1. V2CoAuNi8 (P-4m2): PBEsol volume per atom 11.4 A^3/atom
2. Kr (P63/mmc), -1% uniaxial strain along [1-100]: HSE06+D3 me* 0.52 m₀ [experiment: unstrained Kr (solid, Fm-3m): electron mass = 0.5 m_e (from Wannier series of methyl iodide impurity, impurity absorption spectra)]